Calculated properties

[WO(C₂O₄)(OH)(H₂O)₂] dissolved in water, octahedral, doublet, ligand bound by 2 carboxyl O; ligand, in any protonation state: oxalate by ωB97M-V/SMD//B3LYP-D4 with 12 explicit outer waters -> total intrinsic atomic orbital charge on the outer waters 0.22 e